First-principles data

At the r²SCAN level, Mo3Al (Pm-3n) (Cr3Si-type structure, in shear on (001) along [010], other stresses relaxed) shows a bond distance r_Mo–Al (bond with the largest elongation, shear strain 0%) of 2.765 angstrom, a bond distance r_Mo–Al (bond with the largest elongation, shear strain 1.4%) of 2.778 angstrom, a bond distance r_Mo–Al (bond with the largest elongation, shear strain 3.5%) of 2.800 angstrom, a bond distance r_Mo–Al (bond with the largest elongation, shear strain 7%) of 2.838 angstrom, a bond distance r_Mo–Al (bond with the largest elongation, shear strain 10.5%) of 2.881 angstrom and a bond distance r_Mo–Al (bond with the largest elongation, shear strain 14%) of 2.926 angstrom.